First-principles data

With LAK on r2SCAN geometries, we obtain for an In atom (bonded to 6 O at 2.15 to 2.34 Å) in indium gallium oxide (amorphous, 3 In per 1 Ga) (defect-free, melt-quenched sample 4) (remark: such values missed their lab check, which had only other elements; a learned potential made the glass) a quadrupole coupling C_Q of ¹¹⁵In of -162 MHz.

With LAK on r2SCAN geometries, we obtain for an In atom (neighbours O at 2.07, 2.10, 2.12, 2.26 and 2.36 Å; H at 1.87 Å; nearest metal Ga at 3.04 Å; 1.87 Å from the defect) at interstitial H (charge -1; as H on metal; nearest metals In at 1.9 Å, In at 2.0 Å, In at 2.4 Å, Ga at 2.7 Å and Ga at 3.2 Å) in indium gallium oxide (amorphous, 2 In per 1 Ga) (remark: such values missed their lab check, which had only other elements; a learned potential made the glass; usually not the lowest form at this charge) a quadrupole coupling C_Q of ¹¹⁵In of 119 MHz and a field-gradient asymmetry η of 0.65.